Simulation summary

tetragonal Si2BP (I-42d), holes | HSE06 + SOC | highest power factor over relaxation time (with a coefficient of at least 100 microvolt per K, 300 K): 13 ×10¹⁰ W/(m K² s)